Calculated properties

gold iron telluride (AuFeTe2) [No. 164], (10-10) face, 3.6 Å film by PW91 (remark: doubtful: it includes the strain energy of another functional's geometry) -> γ_surf 0.58 J/m^2